Q: What does r²SCAN+rVV10 give for a surface Ga atom (bonded to 5 O, and to O of the adsorbate; 1.8 Å below the adsorbate-free surface's top heavy atom) beside the adsorbed product of the step O-GaMe2* + N2O → O-GaMe(OMe)* + N2 (earlier: GaMe3 binds at O-H and loses Me as CH4) on hydroxyl-covered β-Ga2O3(010) slab with 5.8 terminal and 5.8 bridging OH per nm² of surface (coverage 0.73 per nm²) (remark: the product may have lower forms)?
A: The d_min(Ga–O) is 1.89 angstrom, the Ga-O bond length (max) is 2.08 angstrom and the Ga–O bond length to the adsorbate is 2.13 angstrom.